Simulation summary

compound, space group, theory, bulk elastic modulus [GPa]
HfSSe, P2/m, PET-MAD-S 1.6+D3(BJ) (machine-learned potential), 33